{"formula": "CoRuSi4", "sg": "Pmmn", "xc": "GGA-PBE", "heat of formation [eV/atom]": -0.39}